{"formula": "film of tetragonal YPO4 (100) on zircon GdVO4 (100)", "xc": "r2SCAN+rVV10", "ideal work of separation (W_sep) [J m⁻²]": 1.81, "minimum interfacial distance [Å]": 2.24, "interfacial dipole shift [eV]": 0.129}
{"formula": "film of hexagonal BN (0001) on hexagonal WSe2 (0001)", "xc": "r2SCAN+rVV10", "ideal work of separation (W_sep) [J m⁻²]": 0.354, "minimum interfacial distance [Å]": 3.47, "interfacial dipole shift [eV]": -0.211}
{"formula": "film of cubic V3Sn (100) on orthorhombic GeS (001)", "xc": "r2SCAN+rVV10", "remark": "this method failed a lab check: work of separation", "ideal work of separation (W_sep) [J m⁻²]": 2.47}
{"formula": "LaAlO3 (10−10) (rhombohedral perovskite type)/CoAl (110) interface", "xc": "r2SCAN+rVV10", "remark": "this method failed a lab check: a work of adhesion's change between two substrates", "separation work [J m⁻²]": 1.02, "work of adhesion (capped at twice the metal surface energy) [J m⁻²]": 1.02, "contact angle [degrees]": 128}
{"formula": "Fm-3m SnTe(110) on Cmce BaSiN2(010)", "xc": "r2SCAN+rVV10", "ideal work of separation (W_sep) [J m⁻²]": 0.504, "minimum interfacial distance [Å]": 3.63, "interfacial dipole shift [eV]": 2.13}
{"formula": "film of tetragonal Cu2CdSnS4 (001) on cubic GaAs (100)", "xc": "r2SCAN+rVV10", "ideal work of separation (W_sep) [J m⁻²]": 1.21, "minimum interfacial distance [Å]": 2.34, "interfacial dipole shift [eV]": -0.451}
{"formula": "film of orthorhombic Cs2Se3 (010) on rhombohedral CuAlO2 (01-12)", "xc": "r2SCAN+rVV10", "ideal work of separation (W_sep) [J m⁻²]": 0.469, "minimum interfacial distance [Å]": 2.69, "interfacial dipole shift [eV]": -2.52}
{"formula": "film of trigonal TiSe2 (0001) on monoclinic SrSiO3 (11-1)", "xc": "r2SCAN+rVV10", "remark": "this method failed a lab check: work of separation", "ideal work of separation (W_sep) [J m⁻²]": 0.228}